tetragonal Cd<sub>7</sub>STe<sub>6</sub> (#119) / r2SCAN / mean atomic volume: 33.7 Å³/atom
monoclinic ordered GaSe<sub>0.75</sub>S<sub>0.25</sub> (#8), Cm order with 44% unlike pairs / r2SCAN+D3(BJ)-ATM / mean atomic volume: 24.0 Å³/atom